DFT results

At the r2SCAN+rVV10 level, a Sc-on-Ge substitution in cristobalite-like GeSe₂ (I4̄2d, no. 122) shows a distance between Sc and its nearest neighbor Se in the +1 charge state of 2.57 angstrom, a Sc displacement from the ideal lattice site, charge state +1 of 1.83 angstrom, a distance between Sc and its nearest neighbor Se in the -1 charge state of 2.57 angstrom and a Sc displacement from the ideal lattice site, charge state -1 of 0.01 angstrom.